DFT results

Crystal  Space group  Case  Theory  Remark  Result
Mo  Fddd  -  r2SCAN  -  density of electronic states g(E) within roughly 0.2 eV on either side of the Fermi level 0.690 states/eV per atom; mean Fermi velocity ⟨vF⟩ 5.217 10⁵ m/s
tetragonal IrNb  P4/mmm, tetragonal  -  PBEsol  -  density of electronic states g(E) within roughly 0.2 eV on either side of the Fermi level 0.800 states/eV per atom; mean Fermi velocity ⟨vF⟩ 6.256 10⁵ m/s
trigonal NbTi₂HfN₄  P3m1, trigonal  -  mBEEF  -  density of electronic states g(E) within roughly 0.2 eV on either side of the Fermi level 0.431 states/eV per atom
hexagonal Pd₂Ge  P6̄2m, hexagonal  +1% (0001) biaxial strain  AM05  -  density of electronic states g(E) within roughly 0.2 eV on either side of the Fermi level 0.247 states/eV per atom
tetragonal GaCuRu  P4/nmm, tetragonal  -  LAK  -  density of electronic states g(E) within roughly 0.2 eV on either side of the Fermi level 0.579 states/eV per atom
hexagonal Zr₂CAs  P6₃/mmc, hexagonal  -  BEEF-vdW  -  density of electronic states g(E) within roughly 0.2 eV on either side of the Fermi level 0.628 states/eV per atom
rhombohedral Y₂N  R3̄m, rhombohedral  in the In₂N lattice  r²SCAN+SOC  -  density of electronic states g(E) within roughly 0.2 eV on either side of the Fermi level 0.809 states/eV per atom
CuPb2P3  Imm2  -  r2SCAN  -  density of electronic states g(E) within roughly 0.2 eV on either side of the Fermi level 0.151 states/eV per atom; G_VRH 28.65 GPa; E_Hill 74.52 GPa; ν_VRH 0.300; polycrystalline longitudinal elastic wave velocity vl 3.945 km s⁻¹; transverse elastic wave velocity in the polycrystal 2.107 km s⁻¹
monoclinic Sn₂Pd₂Sr  C2/m, monoclinic  -  HSE06  -  density of electronic states g(E) within roughly 0.2 eV on either side of the Fermi level 0.352 states/eV per atom
tetragonal ZnCuY₂Sb₂O₂  P4̄m2, tetragonal  -  PBEsol+U  -  density of electronic states g(E) within roughly 0.2 eV on either side of the Fermi level 0.148 states/eV per atom
hexagonal BaSi₂  P6/mmm, hexagonal  under biaxial strain of -3% in the (112̄0) plane, other dimensions fixed  r2SCAN  -  density of electronic states g(E) within roughly 0.2 eV on either side of the Fermi level 0.530 states/eV per atom; mean Fermi velocity ⟨vF⟩ 5.783 10⁵ m/s; average of the two in-plane principal stresses (tension taken as positive) -4.701 GPa
tetragonal In  I4/mmm, tetragonal  -  rSCAN  doubtful: the k-mesh, or the interpolation on it, may be too coarse  density of electronic states g(E) within roughly 0.2 eV on either side of the Fermi level 0.414 states/eV per atom
hexagonal Cd₃Pt₂Sr  P6/mmm, hexagonal  -  HSE06  -  density of electronic states g(E) within roughly 0.2 eV on either side of the Fermi level 0.322 states/eV per atom; G_VRH 30.39 GPa; E_Hill 80.81 GPa; C11 99.52 GPa; C12 47.59 GPa; C13 76.01 GPa
orthorhombic InAgSr  Imm2, orthorhombic  under biaxial strain of -2.25% in the (001) plane, other dimensions fixed  PBEsol  -  density of electronic states g(E) within roughly 0.2 eV on either side of the Fermi level 0.566 states/eV per atom; strain energy per atom 9.403 meV per atom; average of the two in-plane principal stresses (tension taken as positive) -2.651 GPa
orthorhombic Au₅Pd  Cmmm, orthorhombic  in the NiAu₅ lattice  r2SCAN  -  density of electronic states g(E) within roughly 0.2 eV on either side of the Fermi level 0.292 states/eV per atom
trigonal SnGe  P3̄m1, trigonal  under 4 GPa  r2SCAN  -  density of electronic states g(E) within roughly 0.2 eV on either side of the Fermi level 0.192 states/eV per atom; mean Fermi velocity ⟨vF⟩ 4.846 10⁵ m/s; direction-averaged Drude plasma frequency 2.461 eV; ħω_p,ab 2.715 eV; ωp ∥ c 1.849 eV; direction-averaged ρλ 48.27 10⁻¹⁶ Ω m²
W3V  P4/mmm  -  PBEsol  doubtful  density of electronic states g(E) within roughly 0.2 eV on either side of the Fermi level 0.394 states/eV per atom
rhombohedral Ru₂Mo₃Cr  R3̄m, rhombohedral  -2.4% (112̄0) biaxial strain  HISS  -  density of electronic states g(E) within roughly 0.2 eV on either side of the Fermi level 0.465 states/eV per atom; strain energy per atom 26.52 meV per atom; average of the two in-plane principal stresses (tension taken as positive) -12.83 GPa
NiSi2P3  Imm2  +3% uniaxial strain along [100], other dimensions held  PBEsol  -  density of electronic states g(E) within roughly 0.2 eV on either side of the Fermi level 0.275 states/eV per atom; stress along the uniaxial loading direction (positive for tension) 4.898 GPa
SiTe2  Ibam  at 6 GPa  r²SCAN+D3(BJ)  -  density of electronic states g(E) within roughly 0.2 eV on either side of the Fermi level 0.183 states/eV per atom
orthorhombic SnHgSe  Cmme, orthorhombic  +1% (001) biaxial strain  rVV10  -  density of electronic states g(E) within roughly 0.2 eV on either side of the Fermi level 0.121 states/eV per atom; strain energy per atom 1.731 meV per atom; average of the two in-plane principal stresses (tension taken as positive) 0.907 GPa
tetragonal Ru₂LaGeP  I4mm, tetragonal  -1% (001) biaxial strain  HSE06  -  density of electronic states g(E) within roughly 0.2 eV on either side of the Fermi level 0.345 states/eV per atom; strain energy per atom 3.845 meV per atom; average of the two in-plane principal stresses (tension taken as positive) -3.387 GPa
tetragonal Al₂CuMn  P4/mmm, tetragonal  -  HISS  -  density of electronic states g(E) within roughly 0.2 eV on either side of the Fermi level 0.246 states/eV per atom; near-EF spin polarization -22.39 %; maximum local spin moment 4.015 μB
orthorhombic Al₃ZrHf₂  Cmmm, orthorhombic  -  r²SCAN+rVV10  -  density of electronic states g(E) within roughly 0.2 eV on either side of the Fermi level 0.672 states/eV per atom